Simulation summary

DFT (PBEsol) predicts that monoclinic Cu₄KNb₂S₈Tl (space group Pm, No. 6) (remark: doubtful: the cell and its end members may not have kept one structure) has an energy of mixing from KCu2NbS4 and TlCu2NbS4 in the Ama2 structure of -0.150 meV/atom.